Simulation summary

compound, space group, theory, remark, result
In8As7Sb, P-4m2, DFT-LDA, -, mean atomic volume 28.2 A^3/atom
Ba2SrRuSe6, I4/m, DFT (PBEsol), doubtful: the cell is unstable against strain in DFT, C11 50.69 GPa; C12 76.14 GPa; C13 25.02 GPa; C33 103.6 GPa; C44 6.68 GPa